{"compound": "CsK2Cu3P2", "space_group": "R-3m", "method": "r2SCAN", "ρ_calc [g/cc]": 3.92, "energy relative to competing phases [meV atom⁻¹]": -19, "cohesive energy [eV/atom]": 3.03}